(10-11) Ti2Be3Ga surface (P63/mmc) by DFT-r2SCAN => surface energy per unit area 2.28 J/m^2
(110) Ce4Ni3N7 surface (Immm), spin polarization neglected by r2SCAN+rVV10 => surface energy per unit area 1.63 J/m^2
Be2GeSiAs4 (I-4), (100) surface by DFT-r2SCAN => surface energy per unit area 1.06 J/m^2
(210) Zr2Ag2Al surface (P4/mbm) by DFT-r2SCAN => surface energy per unit area 1.53 J/m^2
La3Al (I4/mmm), (101) surface by DFT-PBEsol => surface energy per unit area 1.05 J/m^2
Se2S (C2), (11-1) surface by r2SCAN+rVV10 (remark: may be polar) => surface energy per unit area 0.58 J/m^2
TiFeCo (Imma), (112) surface by DFT-r2SCAN => surface energy per unit area 2.54 J/m^2
(001) SrCoAl4 surface (Cmcm), spin polarization neglected by DFT-r2SCAN (remark: perhaps lowered by a distortion) => surface energy per unit area 0.91 J/m^2
(001) Ti4AgGa7Al4 surface (Pmmm) by DFT-r2SCAN => surface energy per unit area 1.34 J/m^2
(0001) Ti3H surface (P-3m1) by DFT-r2SCAN => surface energy per unit area 0.19 J/m^2
(102) Ti2RuIr2Ge2 surface (I-42d) by DFT-r2SCAN => surface energy per unit area 2.04 J/m^2
(210) MgBeSi2N4 surface (Pc) by r2SCAN+rVV10 => surface energy per unit area 2.46 J/m^2
In2Ga3AlAs6 (P1), (010) surface by r2SCAN+rVV10 => surface energy per unit area 0.71 J/m^2
(20-1) Hf4Pt2In5 surface (P2/m) by DFT-r2SCAN => surface energy per unit area 1.28 J/m^2
(100) LiBaMgAlSiN4 surface (P42) by r2SCAN+rVV10 => surface energy per unit area 1.19 J/m^2
(001) CuTe2I surface (P21/c) by r2SCAN+D4 => surface energy per unit area 0.14 J/m^2
Cu9O8(O2) (P-1), (001) face by r2SCAN+U+rVV10 => surface energy per unit area 0.56 J/m^2
AuReN2 (P42/mmc), (201) surface by DFT-r2SCAN => surface energy per unit area 0.40 J/m^2
Fe23B6 (Cmmm), (010) surface by DFT-r2SCAN => surface energy per unit area 2.60 J/m^2
(011) PbS surface (Pnma) by r2SCAN+rVV10 => surface energy per unit area 0.28 J/m^2
(111) Ir6ZnGa4Al surface (P4mm) by DFT-r2SCAN => surface energy per unit area 1.81 J/m^2
(10-10) Zr3FeAl5 surface (P-3m1) by DFT-r2SCAN => surface energy per unit area 1.88 J/m^2
(21-31) AlV3O6 surface (R-3) by DFT-r2SCAN (remark: may be polar) => surface energy per unit area 1.44 J/m^2
(100) K3Cu3Mo2S7 surface (P21) by DFT-r2SCAN => surface energy per unit area 0.05 J/m^2